First-principles data

Q: What does LDA give for a two-dimensional (2D) nanosheet of SiTe<sub>2</sub> in P-3m1 (thickness 1 layer)?
A: The energy of cleavage is 0.20 J m⁻².

Task: estimate the LDA result for the (110) surface of zinc-blende GaN in F-43m (9.7 Å film).
Answer: γ<sub>surf</sub> 2.15 J m⁻²

Q: What does PBE give for a MoPt2-type VNi<sub>2</sub>(100) slab (6.3 Å thick layer)?
A: The γ<sub>surf</sub> is 2.60 J m⁻².

Task: estimate the PET-OMat-S+D3(BJ) (machine-learned potential) result for a neutral In vacancy in indium aluminum oxide InAl<sub>3</sub>O<sub>6</sub> in R3 (40-atom supercell, elemental reference states).
Answer: formation energy E<sub>f</sub> 7.72 eV

Q: What does PBE give for a neutral Ru vacancy in RuNiAl<sub>3</sub> intermetallic in I4mm (25-atom supercell)?
A: The DOS near E<sub>F</sub> (about ±0.4 eV) is 0.364 states/eV per atom.

Q: What does BLYP give for Pb<sub>5</sub>S<sub>4</sub>Se in R-3m (remark: doubtful)?
A: The harmonic mean of the directional hole effective masses is 0.150 m₀.

Q: What does mBJ give for a neutral Mg vacancy in MgSiO<sub>3</sub> in C2/m (30-atom supercell)?
A: The total magnetization of the cell is 1.937 μB and the maximum atom-resolved spin moment is 0.694 μB.

Task: estimate the PBEsol result for an In<sub>2</sub>GaTe<sub>2</sub>Se(11-20) slab in P3m1 (8.4 Å thick layer).
Answer: mean nearest-neighbour (NN) spacing 2.739 angstrom, film thickness t from the outermost nuclear positions 7.323 angstrom and minimum interatomic distance 2.427 angstrom

Task: estimate the PET-OMAD-S (machine-learned potential) result for half-Heusler LiCdAs.
Answer: longitudinal wave velocity of the polycrystalline aggregate 4.000 km/s, S-wave velocity of the polycrystalline material 2.292 km/s and Debye characteristic temperature from elastic data 278.4 K

Task: estimate the rev-vdW-DF2 result for Hf substituting for Nb in rock-salt NbC in Fm-3m (1 in 16).
Answer: DOS near E<sub>F</sub> (about ±0.4 eV) 0.361 states/eV per atom

Q: What does MACE-MPA-0 (machine-learned potential) give for the (001) surface of thenardite (Na2SO4) in Fddd (15.6 Å film)?
A: The γ<sub>surf</sub> is 0.34 J m⁻².

Q: What does HSE06@PBE give for a substitutional Bi impurity at the S site in mercury sulfide HgS in P3<sub>2</sub>21 (on 1 of 12 sublattice sites)?
A: The theoretical HOMO-LUMO gap is 0.816 eV, the total magnetization of the cell is 1 μB and the maximum atom-resolved spin moment is 0.241 μB.

Task: estimate the PBEsol result for HgZnSSe in P3m1.
Answer: volume 23.9 Å³ per atom

Q: What does r2SCAN give for LiNbO3 in C2/c?
A: The theoretical minimum vertical band gap is 4.131 eV.
In the lab, LiNbO3 (R3c) shows a smallest direct gap of 3.8 eV (single crystal, optical absorption).

Task: estimate the WC result for Co in Fm-3m.
Answer: magnetization M 1.60 Bohr magnetons per atom
As measured, it has a saturation moment per atom of 1.7 μB (close-packed cubic).

Task: estimate the PBEsol result for Ta substituting for W in WPt2 in Immm (1 in 9).
Answer: DOS near E<sub>F</sub> (about ±0.4 eV) 0.500 states/eV per atom

Task: estimate the PET-MAD-S 1.6 (machine-learned potential) result for a Ga<sub>2</sub>CS(11-20) slab in R3m (7.0 Å thick layer).
Answer: γ<sub>surf</sub> 1.10 J m⁻²

Q: What does HSEsol give for a two-dimensional (2D) nanosheet of MoAsBr?
A: The theoretical maximum gap around the Fermi energy is 1.509 eV and the theoretical HOMO-LUMO gap is 1.509 eV.

Task: estimate the PBE result for Cu<sub>3</sub>NiAl<sub>4</sub> intermetallic in Im-3m.
Answer: mass per unit volume 5.723 g/cm^3, mean nearest-neighbour (NN) spacing 2.563 angstrom, lattice constant a 5.919 angstrom, mean bond length at the Ni site for 8-fold coordination 2.563 angstrom and mean bond length at the Cu site for 8-fold coordination 2.563 angstrom

Task: estimate the HSE06+D3(BJ) result for a neutral Sc interstitial in ScInSi2O7 in C2 (33-atom cell).
Answer: theoretical maximum gap around the Fermi energy 2.889 eV, theoretical HOMO-LUMO gap 1.669 eV, total magnetization of the cell 1 μB and maximum atom-resolved spin moment 0.273 μB

Task: estimate the PBEsol result for a (100) slab of GaAl<sub>3</sub> intermetallic in P2<sub>1</sub>/m (13.3 Å thick layer) (remark: doubtful: it includes the strain energy of another functional's geometry).
Answer: γ<sub>surf</sub> 0.86 J m⁻²

Task: estimate the r2SCAN result for a (100) slab of sodium zinc antimonide NaZnSb in P4/nmm (6.6 Å thick layer).
Answer: valence band maximum below the vacuum level 3.66 eV

Q: What does PET-MAD-S 1.6 (machine-learned potential) give for the (10-10) surface of Sc2Al in P63/mmc (12.7 Å film)?
A: The γ<sub>surf</sub> is 1.58 J m⁻².

Task: estimate the r2SCAN result for C substituting for P in B2NP in R3m (1 in 7).
Answer: lattice constant a 2.849 angstrom, c 14.27 angstrom, mean dopant–neighbour distance over the 4 closest atoms 1.629 angstrom and change in average atomic volume -4.980 %

Task: estimate the HSE06 result for a CuPt-ordered InGaSb<sub>2</sub>(11-20) slab (9.1 Å thick layer).
Answer: CBM depth below vacuum 3.68 eV

Q: What does PBE+D3(BJ) give for a wurtzite CuCl(11-20) slab (5.7 Å thick layer)?
A: The valence band maximum below the vacuum level is 5.54 eV.

Q: What does LDA give for the neutral P self-interstitial in zinc lead tin phosphide Zn<sub>3</sub>PbSn<sub>2</sub>P<sub>6</sub> in P-4m2 (24-atom supercell, elemental reference states) (remark: doubtful: it includes the strain energy of another functional's geometry)?
A: The formation energy E<sub>f</sub> is 1.31 eV.

Task: estimate the rSCAN result for a (001) slab of barium silicide BaSi in Cmcm (16.4 Å thick layer).
Answer: density of states at the Fermi energy 0.234 states/eV per atom

Q: What does PBE+U give for CdZn<sub>3</sub>S<sub>3</sub>O in Amm2 (remark: doubtful: it includes the strain energy of another functional's geometry)?
A: The mixing enthalpy with respect to Amm2 CdZn<sub>3</sub>O<sub>4</sub> and Amm2 CdZn<sub>3</sub>S<sub>4</sub> is 105.5 meV atom⁻¹.

Q: What does LDA give for a (11-20) slab of AlCu intermetallic in R-3m (5.5 Å thick layer)?
A: The DOS near E<sub>F</sub> (about ±0.2 eV) is 0.412 states/eV per atom.

Task: estimate the HSE06@PBE result for the (010) surface of SnSiO4 in Cmmm (9.7 Å film).
Answer: theoretical minimum vertical band gap 3.133 eV

Task: estimate the r2SCAN result for a two-dimensional (2D) nanosheet of tantalum tungsten sulfide TaWS<sub>4</sub>.
Answer: work function φ 6.00 eV